Calculated properties

The V_{O} defect in monoclinic HfO2 (P2_1/c, #14) (charge -1, spin 1/2, on the O site with 4 Hf at a mean 2.20 Å, about C1 symmetry, nucleus: Hf with 6 O at 2.02 to 2.29 Å, 3.27 Å from the atom with the most spin) was studied in DD-PBE0 on HSE06 geometries (remark: hardly checked against measurements for such a metal; the orbital term is left out, and may be large; the isotropic part lacks core polarization), where its A_iso(¹⁷⁷Hf) equals -3.00 MHz and its b(¹⁷⁷Hf) in A∥ = a + 2b equals 3.56 MHz.